Computed values

Compound & Symmetry & Theory & Atomic volume [Å3/atom] \\
\hline
Pd$_4$HfLu$_3$ & Cm & hybrid DFT (HSE06) & 20 \\
Al$_3$NiPtCo & P4mm & MACE-MPA-0 (machine-learned potential) & 13 \\